Calculated properties

Task: estimate the DFT-PBEsol result for Al5As4Sb (space group I-4m2, #119).
Answer: ΔEf -0.35 eV atom⁻¹

Q: What does RPBE give for S4Se3TeTi4 (space group P3m1, #156) (remark: doubtful: it includes the strain energy of another functional's geometry)?
A: The ΔEf is -1.09 eV atom⁻¹.

Task: estimate the DFT-PBE result for Al2GaInO6 (space group Cm, #8).
Answer: ΔEf -2.28 eV atom⁻¹

Q: What does rSCAN give for GeSi3 (space group Fmm2) (remark: doubtful: it includes the strain energy of another functional's geometry)?
A: The ΔEf is 0.12 eV atom⁻¹.

Q: What does PBE+D3(BJ) give for a sheet of PtSSe (space group P21/m) (1 layer)?
A: The ΔEf is -0.27 eV atom⁻¹.

Q: What does RPBE give for Ta5NbC6 (space group P2/m)?
A: The ΔEf is -0.67 eV atom⁻¹.

Task: estimate the DFT-PBEsol result for C4Si3Sn (space group P3m1, #156).
Answer: ΔEf 0.11 eV atom⁻¹

Q: What does MACE-MPA-0 (machine-learned potential) give for CdFe2HfRe2 (space group Pm, #6)?
A: The ΔEf is 0.03 eV atom⁻¹.

Task: estimate the DFT-PBE result for GeSiZr2 (space group Pmn21, #31) (remark: doubtful: it includes the strain energy of another functional's geometry).
Answer: ΔEf -0.86 eV atom⁻¹

Q: What does PET-OMat-S (machine-learned potential) give for Al2As3GaIn3Sb3 (space group P31m, #157)?
A: The ΔEf is -0.15 eV atom⁻¹.

Task: estimate the DFT-PBE result for Al2Ga2Lu3O12Sc (space group R3, #146).
Answer: ΔEf -2.90 eV atom⁻¹

Task: estimate the PET-MAD-S 1.6 (machine-learned potential) result for Pb2S3SeSn2 (space group P4/mmm, #123).
Answer: ΔEf -0.54 eV atom⁻¹